First-principles data

3C-SiC (F-43m), Se on C's site, charge +2, no free-carrier scattering / PBEsol (partly with r²SCAN force constants) + T-matrix and Boltzmann transport (remark: the same calculation in r2SCAN missed its lab check on dopants that give free carriers; the defect's scattering is probably a little low; may not be converged in the phonon mesh) / lattice thermal conductivity at room temperature for a defect concentration of 1 × 10¹⁷ cm⁻³ 479 W/(m K) / lattice thermal conductivity (LTC) with 1 × 10^18 defects/cm^3 at room temperature 455 W/(m K) / κ_lat(300 K) at a defect concentration of 1×10¹⁹ cm⁻³ 358 W/(m K) / lattice thermal conductivity (LTC) with 1 × 10^20 defects/cm^3 at room temperature 191 W/(m K)